Calculated properties

At the r2SCAN meta-GGA level, LaCuW₂O₈ [P1̄, no. 2] (temperature: 300 K) shows an ω at 50% κph accumulation of 38 cm⁻¹ and an ω at 90% κph accumulation of 130 cm⁻¹.

According to r2SCAN meta-GGA, Sr₃(BO₃)P [P6₃/mmc, no. 194] (temperature: 300 K) has a median mean free path of heat carriers of 41 nm, a median group speed of heat-conducting phonon modes of 2.8 km s⁻¹ and a median heat-carrier lifetime of 9.8 ps.

At the HSE06 hybrid DFT level, Mn3Si2Te6 [P-31c] shows an ion-clamped dielectric constant of 9.53, a refr. index of 3.09, a birefringence δ of 0.323, a normal-incidence reflectivity from ε∞ of 0.261 and an optical polarizability of 53.1 Å³ per formula unit.

According to HSE06 with spin–orbit coupling, CuBeGaSe₃ [Cm, no. 8] has a ratio of electrical conductivity to relaxation time at 900 K without doping of 0.00011 ×10¹⁸ per Ω m s.

At the r2SCAN meta-GGA level, Cu₃AsO₄ [I4̄2m, no. 121] shows a relative change in cell parameter a (%) for a relative volume change of 1% of 0.34 and a Δc/c0 in percent at a ΔV/V0 of 1% of 0.32.

At the HSE06 with spin–orbit coupling level, electrons as charge carriers in wurtzite beryllium monoxide shows a thermoelectric power at 300 K and a carrier density of 1e+18 cm⁻³ of -424 μV K⁻¹, a thermoelectric power at 300 K and a carrier density of 1e+19 cm⁻³ of -232 μV K⁻¹ and a thermoelectric power at 300 K and a carrier density of 1e+20 cm⁻³ of -79 μV K⁻¹.

At the r²SCAN with spin–orbit coupling level, ordered Mg₀.₂₅Zn₀.₇₅Te [I4̄2m, no. 121] shows an undoped Seebeck coefficient at 900 K of -557 μV K⁻¹.

At the r2SCAN meta-GGA level, BaMg₂OsH₈ [P4₂/mmc, no. 131] shows an Os–H nearest-neighbor distance of 1.69 Å, a Mg–H nearest-neighbor distance of 1.95 Å and a Ba–H nearest-neighbor distance of 2.68 Å.

At the r2SCAN meta-GGA level, Al(OH)3 [P212121] (at 300 K) shows a κL along a in a single 100 nm grain of 9.0 W/m·K, an intragrain lattice thermal conductivity along b for a grain size of 100 nm of 9.2 W/m·K and an intragranular κ_lat along the c axis (grain size 100 nm) of 10 W/m·K.

According to r2SCAN meta-GGA, HgCdO2 [C2/m] (at 300 K) has a median mean free path of heat carriers of 56 nm, a median group speed of heat-conducting phonon modes of 2.2 km s⁻¹ and a median heat-carrier lifetime of 27 ps.

According to r2SCAN meta-GGA, Cu₃VSeS₃ [R3m, no. 160] has a volume per atom of 20 Å³/atom.

At the r2SCAN meta-GGA level, SrCaSn [Pnma, no. 62] (temperature: 600 K) shows a phonon frequency below which 50% of the heat is carried for a grain size of 100 nm of 45 cm⁻¹ and a phonon frequency below which 90% of the heat is carried for a grain size of 100 nm of 83 cm⁻¹.

According to r²SCAN+rVV10, Ba₆ZrS₈ [Fm3̄m, no. 225] (temperature: 300 K) has a phonon thermal conductivity of 2.7 W/m·K, a lattice thermal conductivity κl in the absence of isotopic disorder of 2.7 W/m·K, a lattice thermal conductivity κL for 100 nm grains of 1.5 W/m·K, a lattice component of thermal diffusivity of 2.2 mm²/s, an isochoric heat capacity Cv of 1.20 MJ/(m³ K) and a heat-capacity-weighted anharmonic linewidth (% of frequency) of 2.6.

At the r²SCAN+rVV10 and r²SCAN level, MgZnSn₂As₄ [I4̄, no. 82] (remark: signs depend on the cell's orientation) shows an e14 coefficient of 0.03 C m⁻², an e15 coefficient of 0.02 C m⁻², an e31 coefficient of 0.00 C m⁻² and an e36 coefficient of -0.02 C m⁻².

At the r2SCAN meta-GGA level, Lu2WO6 [P2/c] (at 300 K) shows an a-axis lattice thermal conductivity of 4.9 W/m·K, a b-axis lattice thermal conductivity of 5.7 W/m·K and a κL,c of 4.9 W/m·K.

According to r2SCAN meta-GGA, Ti₂Fe₃Sb₂ [R3m, no. 160] (temperature: 300 K) has an ω at 50% κph accumulation of 79 cm⁻¹ and an ω at 90% κph accumulation of 187 cm⁻¹.